Simulation summary

Compound	Space group	Case	Functional	EA [eV]
chalcopyrite AgAlS$_2$ (110)	I$\bar{4}$2d, No. 122	terminated by S over AgAl, from the bulk band edges	HSE06	3.74
InSbS (40$\bar{1}$)	C2/m, No. 12	terminated by Sb over In, from the bulk band edges	HSE06	3.94